- InAgCs2Br2Cl4 in I4/mmm, #139: RPBE V/N 33.8 A^3/atom
- Sc3BiSe2Te4, sheet: revTPSS (remark: doubtful) ionization potential (IP) 5.81 eV
- RhCo3 in P-6m2: RPBE total magnetic moment per atom 1.45 μB per atom
- TaNbO5 in Cm, (010) surface, 7.7 Å film: PBE ionization potential (IP) 6.44 eV
- ordered GaP0.6As0.4 in I-4m2, #119, (100) slab, 4.0 Å thick film: r2SCAN theoretical direct band gap 2.037 eV [measured: GaP0.6As0.4 (alloy, F-43m): smallest direct gap = 2.16 eV (polycrystal, 1e+17 carriers per cm³, 300 K, electroreflectance)]
- MgAg3, (111) film, about 7 Å thick, with Ti for the outermost Mg: LDA (remark: doubtful) density of states within about 0.2 eV of the Fermi energy 1.132 states/eV per atom
- B1 titanium(IV) carbide, (001) slab, 12.9 Å thick film: r2SCAN mean nearest-neighbour distance 2.126 angstrom, film thickness (nucleus to nucleus) 10.89 angstrom, shortest interatomic distance 2.078 angstrom
- rhombohedral Al4C3 in R-3m, (11-20) surface, 8.3 Å film: PBE+D3(BJ) electron affinity 3.78 eV